- Ge monovacancy near the interface between SiO2 and Ge(001), 3.4 Å from interface 1 into the Ge, bonded to 4 Ge atoms: HSE06 (remark: one site in one model; this method missed its lab check) isotropic Ge-73 hyperfine coupling of the atom with the most spin (charge state -3) -145.6 MHz